Simulation summary

trigonal Ta2Nb2CN (#156) / r2SCAN+SOC / formation energy -0.81 eV per atom
trigonal RbIrS2 (#164), using the KIrS2 cell parameters / r²SCAN (remark: without LO-TO splitting) / highest zone-center phonon frequency 362 cm⁻¹
tetragonal SrNiRuGe2 (#119) / GGA-PBEsol / lowest optical phonon at the zone centre (negative if imaginary) 133.1 cm⁻¹ / resistivity from phonons at 300 K (in the basal plane) 23.56 μΩ cm / resistivity from phonons at 300 K (along c) 15.14 μΩ cm / electron-phonon coupling constant λ 0.235 / electrons' mean free path at 300 K 10.26 nm
orthorhombic KVTe3 (#20) / MACE-MPA-0 (machine-learned potential) (remark: without LO-TO splitting) / highest zone-center phonon frequency 231 cm⁻¹
thortveitite-type Co2As2O7, external pressure of 15 GPa / HSE / largest spin moment on one atom 2.681 μB
tetragonal B5N4P (#82) / GFN1-xTB (tight binding) / transverse speed of sound in a polycrystal 8.948 km/s / elastic Debye temperature 1531 K
tetragonal Nb5Fe (#123) / HISS / net magnetic moment 0.02 μB per atom
MgCdZn4Te6 (Pmm2) / r²SCAN / hole mass (harmonic mean over directions) 0.288 m_e
NbGeAs (I4mm) / r²SCAN / density of states within about 0.2 eV of the Fermi level 0.435 states/eV per atom / mean Fermi velocity 6.328 10⁵ m/s
rhombohedral Ga2NAs (#160), external pressure of 6 GPa / DFT-LDA / theoretical band gap 0.00 eV
monoclinic AlIn3Ge2S2 (#5) / DFT-LDA (remark: doubtful: the gap is so narrow that the bands may be inverted) / hole mass (harmonic mean over directions) 0.524 m_e
monoclinic Hf2TaVS4Se4 (#12) / PBEsol+DMFT / largest lasting moment of a d shell in the paramagnet 1.964 μB / largest instantaneous moment of a d shell 2.389 μB / mass enhancement of the quasiparticles 3.467